Simulation summary

formula, space group, system, functional, result
monoclinic Fe(TeO₃)F, "P2₁/c, no. 14", "(001) facet, outermost layer F, subsurface FeO", r2SCAN+U, atom-projected moment m of the Fe atoms closest to the surface 3.73 Bohr magnetons
Heusler Co2MnSb, Fm-3m, "(110) surface, ending in Co2MnSb over Co2MnSb", r2SCAN, atom-projected moment m of the Co atoms closest to the surface 1.47 Bohr magnetons; atom-projected moment m of the Mn atoms closest to the surface 3.78 Bohr magnetons
hexagonal Fe₂(SeO₃)₃ (iron(III) selenite), "P6₃/m, no. 176", "(11-22) facet, outermost layer O (out of SeO), subsurface 2 O (out of 3 O), SeO, 2 Fe (out of Fe₂SeO), SeO (out of Fe₂SeO), O (out of 3 O), Se (out of SeO) and O", r2SCAN+U, atom-projected moment m of the Fe atoms closest to the surface 3.79 Bohr magnetons
tetragonal V₄MoFe, "P4/mmm, no. 123", "(100) facet, outermost layer half a plane of V₂Mo, subsurface V₂Fe", r2SCAN, atom-projected moment m of the V atoms closest to the surface 2.09 Bohr magnetons; atom-projected moment m of the Fe atoms closest to the surface 2.59 Bohr magnetons
monoclinic BaCoN₃, "C2/m, no. 12", "(11-1) facet, outermost layer N, subsurface N and N", r2SCAN, atom-projected moment m of the Co atoms closest to the surface 0.99 Bohr magnetons
monoclinic C₆H₁₂CaMnO₁₂, "C2/c, no. 15", "(11-1) facet, outermost layer H (out of CaCH₂O), subsurface O, HO (out of H₂O), H (out of H₂O), CaCHO (out of CaCH₂O) and HO", r2SCAN+U+rVV10, atom-projected moment m of the Mn atoms closest to the surface 4.20 Bohr magnetons
rhombohedral LaMg₂Ni₉, "R-3m, no. 166", "(01-12) facet, outermost layer 3 Ni, subsurface Mg", r2SCAN, atom-projected moment m of the Ni atoms closest to the surface 0.50 Bohr magnetons
cubic CuInCr₄S₈, "F-43m, no. 216", "(110) facet, outermost layer S, subsurface CrS and CuInCr₂S₄", r2SCAN, atom-projected moment m of the Cr atoms closest to the surface 2.60 Bohr magnetons